hydroxylated monoclinic ZrO2(-111) surface (4.5 bridging OH/nm²), Cl atom (bonded to Ta) of intact adsorbed TaCl5, surface coverage 0.75 nm⁻² | PBEsol ΔSCF on r2SCAN+rVV10 geometries (remark: its lab check passed, but had no case like this; a bond of the surface opens) | Cl 2p3/2 binding energy (referenced to the vacuum level of the adsorbate-free surface, calibrated to one measured line) 202.94 eV